DFT results

We ran PBE on orthorhombic Ge1 O8 Si3 (Pmmm) and found that its formation energy is -2.34 eV/atom.
We ran MACE-MPA-0 (machine-learned potential) on rhombohedral Al1 N5 Sc2 Y2 (R3m) and found that its G$_{Hill}$ is 118.5 GPa, its Young's modulus E in the Hill approximation is 292.8 GPa, its c$_{11}$ is 348.5 GPa, its c$_{12}$ is 118.6 GPa, its c$_{13}$ is 85.33 GPa and its c$_{33}$ is 388.4 GPa.
We ran PET-OMAD-S (machine-learned potential) on monoclinic Al4 C1 N3 Ti8 (P2/m) (+3% biaxial strain in the (001) plane) and found that its elastic strain energy is 20.93 meV atom⁻¹ and its half-trace of the in-plane stress tensor (compression negative) is 8.241 GPa.
We ran PBEsol on hexagonal Al1 Ga1 In2 O6 (P$\bar{6}$m2) (at 8 GPa) and found that its calculated min. direct gap is 2.674 eV.
We ran r2SCANh on rhombohedral Co3 Li2 Nb1 O8 (R$\bar{3}$m) and found that its calculated electronic band gap is 2.87 eV.
We ran LDA (VWN) on a freestanding sheet of Bi2 Se3 and found that its calculated electronic band gap is 0.80 eV.
When rhombohedral S3 Sb2 (R$\bar{3}$m) (-2.4% biaxial strain in the (0001) plane) is calculated with PET-OMat-S+D3(BJ) (machine-learned potential), the minimum optical phonon frequency ω$_{min}$ at the Γ point (imaginary modes negative) is 52.07 cm⁻¹.
When a sheet of As2Se3 is calculated with PBEsol, the minimum optical phonon frequency ω$_{min}$ at the Γ point (imaginary modes negative) is 22.52 cm⁻¹.
When orthorhombic Si1 Ti1 (Cmmm) (+3% biaxial strain in the (100) plane) is calculated with PBEsol, the longest Si–neighbour distance in the first coordination sphere is 2.879 Å and the strain along the (100) plane normal is -2.970 %.
We ran PBEsol on tetragonal Mo4 N4 Ta3 W1 (P4mm) (+1.5% biaxial strain in the (001) plane, other dimensions held) and found that its density of states within about 0.4 eV of the Fermi energy is 0.332 states/eV per atom and its half-trace of the in-plane stress tensor (compression negative) is 11.29 GPa.
When InSc5N6 (R32) is calculated with PBE, the B$_0$ is 155 GPa.
When rock-salt YSb (Fm-3m) is calculated with r2SCAN (remark: without LO-TO splitting), the highest-frequency Γ mode without LO–TO splitting is 159 cm⁻¹.
We ran PBE on fluorite-type SnO2 (Fm-3m) (remark: doubtful) and found that its density of states within about 0.2 eV of the Fermi energy is 0.016 states/eV per atom.
We ran rev-vdW-DF2 on monoclinic Al3 B2 Ga1 N6 (Cm) and found that its cell volume per atom is 11.2 Å^3/atom.
We ran PBEsol on tetragonal Cl6 Cs2 In1 Li1 (P4/mmm) (+0.8% biaxial strain in the (001) plane) and found that its calculated min. direct gap is 1.273 eV.
When monoclinic Ge1 Si1 Ti1 (C2/c) (+1.6% biaxial strain in the (001) plane, other dimensions held) is calculated with PBE, the calculated electronic band gap is 0.00 eV.